Calculated properties

With r2SCAN, we obtain for Al at the Σ11 (113)[1$\bar{1}$0] symmetric tilt grain boundary of fcc Au (most open Au substitutional site, solute coverage 1/0.71 nm⁻²) (remark: this method missed its lab check) a segregation energy ΔE$_{seg}$ from a bulk Au substitutional site (negative if bound) of 0.11 eV.